According to r2SCAN meta-GGA, Pd in Fm-3m (+1.5% biaxial strain in the (111) plane, other dimensions held) has a density of states within about 0.2 eV of the Fermi level of 2.248 states/eV per atom, a mean Fermi velocity of 2.806 10⁵ m/s, an energy relative to the unstrained cell of 8.154 meV/atom and a mean in-plane stress, positive in tension of 5.516 GPa.

At the HLE17 level, MnPd₈ in I4/mmm, #139 shows a density of states within about 0.2 eV of the Fermi level of 0.888 states/eV per atom, a spin polarisation near the Fermi level of -41.62 % and a largest spin moment on one atom of 4.370 μB.

According to SCAN+rVV10, Al₈Ge in I4/mmm, #139 has a density of states within about 0.2 eV of the Fermi level of 0.390 states/eV per atom.

At the r²SCAN+SOC level, Mg₃Ag₄Al in I4/mmm, #139 (in the Mg₃Pd₄Al lattice) shows a density of states within about 0.2 eV of the Fermi level of 0.199 states/eV per atom.

At the GGA-PBEsol level, Ta₃Nb₂Rh in P4/mmm, #123 ((001) biaxial strain, ε = -0.75%) shows a density of states within about 0.2 eV of the Fermi level of 0.826 states/eV per atom, an energy relative to the unstrained cell of 2.143 meV/atom and a mean in-plane stress, positive in tension of -2.419 GPa.

According to DFT-LDA, NaTiS2 in P-3m1 (at 15 GPa) has a density of states within about 0.2 eV of the Fermi level of 0.468 states/eV per atom and a mean Fermi velocity of 3.962 10⁵ m/s.

According to HSE06 hybrid DFT, Mn₈C in Fm-3m, #225 has a density of states within about 0.2 eV of the Fermi level of 0.639 states/eV per atom, a spin polarisation near the Fermi level of -64.54 % and a largest spin moment on one atom of 4.347 μB.

At the GGA-PBEsol level, Ti4Mn3Ru in Pmmm (on the lattice of V4Mn3Ru) shows a density of states within about 0.2 eV of the Fermi level of 0.841 states/eV per atom.